First-principles data

At the r2SCAN level, TiIr2 (Cmmm) shows an interband contribution to ε2 at 3 eV of 32 and an interband contribution to ε2 at 5 eV of 11.